GGA-PBEsol predicts that WCrPd4 (P4/mmm) (on the lattice of WMoPd4) has a density of states within about 0.2 eV of the Fermi level of 0.981 states/eV per atom.
MS-PBEl gives LaFeSi3 (I4mm) (-1.5% uniaxial strain along [110]) a density of states within about 0.2 eV of the Fermi level of 0.438 states/eV per atom, an energy relative to the unstrained cell of 2.228 meV/atom and a uniaxial stress, positive in tension of -2.874 GPa.
SOGGA gives monoclinic PbGaZn4Ag2Ba2 (C2, monoclinic) (-0.8% uniaxial strain parallel to [010]) a density of states within about 0.2 eV of the Fermi level of 0.461 states/eV per atom, an energy relative to the unstrained cell of 0.183 meV/atom and a uniaxial stress, positive in tension of -0.356 GPa.
r²SCAN gives CaRhC (P42/mmc) a density of states within about 0.2 eV of the Fermi level of 0.471 states/eV per atom.
LDA predicts that monoclinic PtTi2Se6 (C2/m, monoclinic) (at 4.5 gigapascals) has a density of states within about 0.2 eV of the Fermi level of 0.293 states/eV per atom.
MGGAC predicts that orthorhombic CuIr2Zr3 (Cmmm, orthorhombic) (-3% uniaxial strain parallel to [001]) has a density of states within about 0.2 eV of the Fermi level of 0.642 states/eV per atom.
LDA gives PdTe (Fm-3m) a density of states within about 0.2 eV of the Fermi level of 0.636 states/eV per atom and a mean Fermi velocity of 9.286 10⁵ m/s.
r2SCAN+rVV10 predicts that TaSn2S2Se4 (C2/m) (+2.25% shear strain between [010] and [100]) has a density of states within about 0.2 eV of the Fermi level of 0.184 states/eV per atom.
r²SCAN predicts that trigonal Zn2Cr4CN (P-3m1, trigonal) has a density of states within about 0.2 eV of the Fermi level of 0.750 states/eV per atom, a Poisson's ratio (Hill average) of 0.239, a longitudinal speed of sound in a polycrystal of 7.070 km/s, a transverse speed of sound in a polycrystal of 4.142 km/s and an elastic Debye temperature of 619.0 K.
AM05 predicts that tetragonal MnNb2Zr (P4/mmm, tetragonal) (+1.5% uniaxial strain parallel to [110]) has a density of states within about 0.2 eV of the Fermi level of 0.980 states/eV per atom and a mean Fermi velocity of 3.419 10⁵ m/s.
r2SCAN+rVV10 gives orthorhombic RhGe (+1.5% [010]/[001] shear strain) a density of states within about 0.2 eV of the Fermi level of 0.442 states/eV per atom, an energy relative to the unstrained cell of 0.892 meV/atom and a shear stress of 1.270 GPa.
LDA gives tetragonal In2Cu2NiAuZr2 (P-4m2, tetragonal) a density of states within about 0.2 eV of the Fermi level of 0.239 states/eV per atom.
OFR2 gives tetragonal Al5Ni4Ru (P4/mmm, tetragonal) a density of states within about 0.2 eV of the Fermi level of 0.475 states/eV per atom.
r²SCAN gives Co2Ag3Ir3 (Amm2) (on the lattice of Co2Ag3Cu3) a density of states within about 0.2 eV of the Fermi level of 0.764 states/eV per atom, a spin polarisation near the Fermi level of -15.98 % and a largest spin moment on one atom of 1.910 μB.
r²SCAN gives orthorhombic Cu2AlRh (Pmm2, orthorhombic) (biaxial ε_∥ = -1%, (001) plane) a density of states within about 0.2 eV of the Fermi level of 0.383 states/eV per atom, an energy relative to the unstrained cell of 2.391 meV/atom and a mean in-plane stress, positive in tension of -2.962 GPa.
r²SCAN gives orthorhombic Ni2CoMoSi5 (Imm2, orthorhombic) a density of states within about 0.2 eV of the Fermi level of 0.497 states/eV per atom.
AM05 predicts that Nb2Pd3Pt3 (Pmmm) has a density of states within about 0.2 eV of the Fermi level of 0.474 states/eV per atom.
WC predicts that TiFeCoIn (F-43m) (on the lattice of TiFeCoAl) has a density of states within about 0.2 eV of the Fermi level of 0.225 states/eV per atom, a mean Fermi velocity of 2.503 10⁵ m/s and a largest spin moment on one atom of 0.000 μB.
GGA-PBEsol gives tetragonal Ga2AuRuLa (P4/nmm, tetragonal) a density of states within about 0.2 eV of the Fermi level of 0.735 states/eV per atom.
EV93 gives trigonal HfTa2S2Se4 (P3m1, trigonal) (at 3 gigapascals) a density of states within about 0.2 eV of the Fermi level of 0.555 states/eV per atom.
GGA-PBEsol predicts that tetragonal GaNi3 (I4/mmm, tetragonal) (uniaxially strained by +1.5% along [110], zero transverse strain) (remark: doubtful: the average over energy may be far from the value at the Fermi level itself, and can even change the other way) has a density of states within about 0.2 eV of the Fermi level of 1.318 states/eV per atom.
HSE predicts that monoclinic Ni4La2Sb2CN (C2/m, monoclinic) (+1.5% uniaxial strain parallel to [010]) has a density of states within about 0.2 eV of the Fermi level of 0.383 states/eV per atom, an energy relative to the unstrained cell of 1.380 meV/atom and a uniaxial stress, positive in tension of 1.858 GPa.
SCAN+rVV10 predicts that cubic Cu4TaMg (F-43m, cubic) (biaxial ε_∥ = +1.5%, (001) plane) has a density of states within about 0.2 eV of the Fermi level of 0.612 states/eV per atom.
PBEsol+D3 predicts that orthorhombic PbMgKCs (Amm2, orthorhombic) has a density of states within about 0.2 eV of the Fermi level of 0.365 states/eV per atom.